DFT results

cleavage of the free Au(PH3) cation into Au⁺ and a neutral PH3 fragment was studied in ωB97M-V//ωB97X-D3(BJ) (remark: not checked against measurements; unsure, as CCSD(T) disagrees), where its dissociation energy at 0 K equals 3.21 eV.

Within ωB97M-V//ωB97X-D3(BJ), the gas-phase dissociation TiClBr2⁺ → TiBr2⁺ + Cl (remark: not checked against measurements; unsure, as CCSD(T) disagrees) is found to have a dissociation energy at 0 K of 3.40 eV.

Within ωB97M-V//ωB97X-D3(BJ), the gas-phase dissociation HfCl3Br⁺ → HfCl2Br + Cl⁺ (remark: not checked against measurements) is found to have a dissociation energy at 0 K of 7.33 eV.

the gas-phase dissociation SiCl2(OEt)⁺ → SiCl(OEt)⁺ + Cl was studied in ωB97M-V//ωB97X-D3(BJ) (remark: not checked against measurements), where its dissociation energy at 0 K equals 4.55 eV.